We ran PBEsol on KAuCl2 (space group P63/mmc) and found that its bulk modulus is 11 GPa.

We ran HSE06 on Sn3Pb5 (space group P-43m) and found that its bulk modulus is 33 GPa.

When Ba6ZrSe6S2 (space group I4/mmm) is calculated with PBEsol, the bulk modulus is 39 GPa.

We ran PET-MAD-S 1.6 (machine-learned potential) on Sr5BaO6 (space group C2/m) and found that its bulk modulus is 88 GPa.

We ran PBEsol on FeCo4 (space group R-3m) and found that its bulk modulus is 227 GPa.

When Nb2Ta4Mo3 (space group P-3m1) is calculated with PET-OMAD-S (machine-learned potential), the bulk modulus is 194 GPa.

When Cd5SSe3Te (space group R3m) is calculated with Stillinger-Weber (force field), the bulk modulus is 51 GPa.

We ran MACE-MPA-0 (machine-learned potential) on Ti3W2Zn (space group Cmmm) and found that its bulk modulus is 133 GPa.

When RbKNaAs (space group P63mc) is calculated with LDA, the bulk modulus is 20 GPa.

We ran PET-MAD-S 1.6 (machine-learned potential) on GaAl4P5 (space group Imm2) and found that its bulk modulus is 80 GPa.

When Mg3Au2Cu (space group Cmmm) is calculated with PBEsol, the bulk modulus is 86 GPa.

We ran PBEsol on Pb2Sn2CdTe5 (space group P3m1) and found that its bulk modulus is 39 GPa.